Formula, Space group, Case, Functional, Remark, Result
La14AlSn, P4/mmm, "neutral La vacancy (site 2 of 5), 32-atom cell", r²SCAN, -, average displacement of first-nearest-neighbor atoms away from the defect site -0.038 Å; maximum displacement of a host atom from its unrelaxed position 0.306 Å
CuAlSTe, I212121, "As substituting for S, 1 in 8", SOGGA11, doubtful: it includes the strain energy of another functional's geometry, substitution energy E_sub 1.30 eV